Calculated properties

Formula; Symmetry; Method; one-shot GW bandgap before subtracting the exciton binding energy [eV]
C14H12O3N4; P21; G0W0 from r²SCAN, before the exciton; 3.77